DFT results

Within PBEsol+DMFT, MgCuO2 (space group I4mm) (cell parameters taken from MgSnO2) is found to have a maximum PM-phase persistent d-shell moment of 0.807 Bohr magnetons and a highest instantaneous on-site magnetic moment of the d electrons of 0.922 Bohr magnetons.
Within HSE, Sr4PbO5 (space group I4/mmm) is found to have a calculated E_g^dir of 1.588 eV.